First-principles data

NiRh3Al8 (space group Pm-3m) was studied in PBEsol+DMFT, where its largest lasting moment of a d shell in the paramagnet equals 0.039 μB, its largest instantaneous moment of a d shell equals 1.057 μB and its mass enhancement of the quasiparticles equals 1.036.